We ran DFT-HSE06 on Co on Al's site in ScAl7N8 in Cm (an ordered alloy, on the 2a site with 4 N neighbours at a mean 1.91 Å) and found that its nearest-neighbour Co–N distance, charge state +1 is 1.86 Å, its Co dopant offset from the lattice site at q = +1 is 0.02 Å, its nearest-neighbour Co–N distance, charge state 0 is 1.91 Å, its Co dopant offset from the lattice site at q = 0 is 0.01 Å, its nearest-neighbour Co–N distance, charge state -1 is 2.01 Å and its Co dopant offset from the lattice site at q = -1 is 0.05 Å.
When Co on Al's site in YAl3N4 in Cm (an ordered alloy, on the 2a site with 4 N neighbours at a mean 1.96 Å) is calculated with DFT-r2SCAN, the nearest-neighbour Co–N distance, charge state -1 is 2.01 Å, the Co dopant offset from the lattice site at q = -1 is 0.07 Å, the nearest-neighbour Co–N distance, charge state -2 is 1.95 Å and the Co dopant offset from the lattice site at q = -2 is 0.58 Å.
When cobalt in an interstitial position (Co_i) in sinoite (disilicon dinitride oxide) is calculated with DFT-r2SCAN (remark: this charge state isn't settled), the nearest-neighbour Co–N distance, charge state -1 is 1.93 Å.